At the r2SCAN on HSE06 geometries level, B on the C site next to a Si antisite on the C site in 4H-silicon carbide (4H polytype, charge 0, spin 1/2, on the quasi-cubic site of C and the quasi-cubic site of C, about C1 symmetry, nucleus: Si with 2 C at 1.85 Å, 1 B at 1.92 Å and 1 Si at 2.19 Å, 1.92 Å from the atom with the most spin) (remark: the isotropic part lacks core polarization) shows an A_iso(²⁹Si) of -18.6 MHz and an anisotropic part b of the silicon-29 hyperfine interaction (where A∥ = a + 2b) of -21.1 MHz.